Computed values

* gas-phase reaction B(OH)2 → B(OH) + OH: a collision-limit estimate on CCSD(T)//PBE0-D3(BJ) (remark: not checked against measurements) log10 of an upper bound on the high-pressure rate constant in s⁻¹ at 200 °C -26.4, log10 of an upper bound on the high-pressure rate constant in s⁻¹ at 300 °C -18.7, log10 of an upper bound on the high-pressure rate constant in s⁻¹ at 400 °C -13.3
* CHF₃ on 4H-SiC(0001) terminated by one H atom per surface Si atom, coverage 1.02 per nm², intact: RPBE-D3//r²SCAN+rVV10 (remark: not checked against measurements) ΔE_ads (negative means binding) -0.13 eV